MS0 run on PtCuAl4 (R-3m) finished: density of states within about 0.2 eV of the Fermi level = 0.336 states/eV per atom